Calculated properties

compound & symmetry & case & observed & method & remark & result \\
\hline
SnCdSSe & R3m, #160 & - & - & rev-vdW-DF2 & - & calculated minimum direct band gap 0.682 eV \\
SnSe2 & - & Se_Sn^0 in a sheet, 36-atom supercell & - & GGA-PBE & - & electron affinity (EA) 5.27 eV \\
ordered W0.5Mo0.5Te2 & Pm, #6 & sheet, 1L nanosheet & - & vdW-DF & - & cleaving energy 0.28 J/m2 \\
CsCl-type YCu & - & - & - & GGA-PBE & - & volume 21.1 Å³/atom \\
Sn5SiGe6 & P31m, #157 & - & - & GGA-PBE & - & mass per unit volume 5.150 g/cm3; mean nearest-neighbour (NN) spacing 2.576 Å; a 7.456 Å; unit cell dimension c 7.081 Å; average distance from Si to its 4 nearest neighbors 2.451 Å; average distance from Sn to its 4 nearest neighbors 2.685 Å \\
Sn4Ge2Se3Te3 & Pm, #6 & - & - & r2SCANh & - & calculated maximum gap around the Fermi energy 0.698 eV; calculated gap between the highest occupied and lowest unoccupied levels 0.698 eV \\
IrBi2 & P21/c & (010) surface, 6.8 Å film & - & GGA-PBEsol & - & mean nearest-neighbour (NN) spacing 2.666 Å; separation of the film's two opposite outermost atomic planes 5.373 Å; minimum distance between any two atoms 2.639 Å \\
HfZr2N3 & P-3m1, #164 & (10-10) slab, slab thickness = 8.3 Å & - & DFT-LDA & doubtful: it includes the strain energy of another functional's geometry & specific surface energy 3.18 J/m2 \\
ordered Ta0.5Nb0.5 & P4/nmm, #129 & Hf_Ta (next to 4 Nb and 4 Ta), 12.5% Hf doping & - & GGA-PBE & - & a 3.324 Å; unit cell dimension c 13.32 Å; mean distance between the dopant and its 8 nearest neighbours 2.925 Å; relative change in volume per atom 1.134 % \\
CaLaSn & P63/mmc & - & - & GGA-PBEsol & doubtful: it includes the strain energy of another functional's geometry & ΔEf -0.63 eV/atom \\
Cs2GeCl6 & Fm-3m, #225 & (111) slab, slab thickness = 5.7 Å & - & DFT-LDA & - & ionization potential 6.72 eV \\
HfS2 & Pca21, #29 & - & HfS2 (phase not stated): band gap = 1.96 eV (single crystal, 298 K, indirect, E perpendicular to c, optical transmission) & HSE03 & - & calculated band gap 1.72 eV \\
CdBiS2Cl & Pnma & (001) surface, 12.5 Å film & - & GGA-PBEsol & - & calculated minimum direct band gap 0.999 eV \\
LiGeSiN3 & Cm, #8 & - & - & PBE0@PBE & - & calculated band gap 5.66 eV \\
Ba4In2S5Te2 & P4/mbm, #127 & (100) slab, slab thickness = 8.5 Å & - & GGA-PBE & - & electron affinity (EA) 2.86 eV \\
B2NP & R3m, #160 & (11-20) slab, slab thickness = 7.2 Å & - & HSE & - & calculated minimum direct band gap 1.768 eV \\
ordered InSe0.75S0.25 & P3m1, #156 & Se_S^0, 32-atom supercell & - & PBE+D3(BJ) & - & average outward displacement of the defect's nearest neighbors 0.038 Å; maximum atomic displacement in the host lattice 0.041 Å \\
sinoite (Si2N2O) & - & (010) slab, slab thickness = 8.3 Å & - & PW91 & - & ionization potential 6.57 eV \\
ordered GaAs0.5Sb0.5 & Pmm2, #25 & As_i^0, 24-atom supercell & - & GGA-PBEsol & - & maximum atomic displacement in the host lattice 1.106 Å \\
Hf3ZrO8 & Amm2 & neutral O vacancy (site 3 of 6), 24-atom cell, from the pure elements & - & GGA-PBEsol & doubtful: it includes the strain energy of another functional's geometry & ΔEf 6.46 eV \\
WMo2 & Fmmm & - & - & GGA-PBEsol & - & a 3.139 Å; unit-cell edge length b 4.439 Å; unit cell dimension c 13.34 Å; mass per unit volume 13.43 g/cm3; mean nearest-neighbour (NN) spacing 2.715 Å; minimum distance between any two atoms 2.714 Å \\
AgScS2 & R3m, #160 & V_S^0 (4-fold site), supercell size: 28 atoms, reference: pure elements & - & GGA-PBE & - & ΔEf 2.69 eV \\
tetragonal BiOBr & P4/nmm, #129 & H_i^0, supercell size: 24 atoms, reference: pure elements & - & rVV10 & - & ΔEf 1.75 eV \\
CuZnSSe & P3m1, #156 & (11-20) slab, slab thickness = 3.8 Å & - & GGA-PBE & - & mean nearest-neighbour (NN) spacing 2.233 Å; separation of the film's two opposite outermost atomic planes 2.588 Å; minimum distance between any two atoms 2.198 Å \\